Simulation summary

Cu2PtMgSc4 (R-3m) by DFT-r2SCAN -> orbital-resolved DOS at EF for Sc 3d (eV⁻¹ per Sc atom) 0.86, orbital-resolved DOS at EF for Pt 5d (eV⁻¹ per Pt atom) 0.11, orbital-resolved DOS at EF for Cu 3d (eV⁻¹ per Cu atom) 0.098
ZrMg8 (I4/mmm) by DFT-r2SCAN -> orbital-resolved DOS at EF for Zr 4d (eV⁻¹ per Zr atom) 2.31
PtPdF5 (C2/c) by DFT-r2SCAN -> orbital-resolved DOS at EF for Pd 4d (eV⁻¹ per Pd atom) 0.26, orbital-resolved DOS at EF for Pt 5d (eV⁻¹ per Pt atom) 0.30, orbital-resolved DOS at EF for F 2p (eV⁻¹ per F atom) 0.045
Au3Ge4 (C2/m) by DFT-r2SCAN -> orbital-resolved DOS at EF for Au 5d (eV⁻¹ per Au atom) 0.11, orbital-resolved DOS at EF for Ge 4s (eV⁻¹ per Ge atom) 0.062, orbital-resolved DOS at EF for Ge 4p (eV⁻¹ per Ge atom) 0.37